First-principles data

[harmonic transition-state theory on r²SCAN+rVV10//rev-vdW-DF2] the reaction CH3C(CH)C(CH2)(CH3)O* → CH3C(C)C(CH2)(CH3)O* + H* on Ru(0001) (remark: the same calculation in rev-vdW-DF2 missed its lab check on barriers): log10 of the forward rate constant in s⁻¹ at 200 °C = 13.0, log10 of the forward rate constant in s⁻¹ at 300 °C = 13.1, log10 of the forward rate constant in s⁻¹ at 400 °C = 13.1, log10 of the reverse reaction rate per site in s⁻¹ at unit coverages and 300 °C = 7.2